Simulation summary

crystal  symmetry  case  functional  remark  result
Zr4Al3  P6/mmm  Zr-on-Al antisite defect  PBEsol + defect scattering theory  not checked against measurements  average residual resistivity per at.% over crystal directions, dilute limit 48.7 μΩ cm per at.%
gaseous MoHF⁻  -  sextet, anion of: fluorohydridomolybdenum  r²SCAN-D4//ωB97X-D3(BJ)  -  E_elec(S = 3/2) − E_elec(S = 5/2) 0.68 eV